Simulation summary

When PrRuGe (praseodymium ruthenium germanide) [P4/nmm, No. 129] is calculated with r²SCAN, the atomic volume is 22 Å3/atom.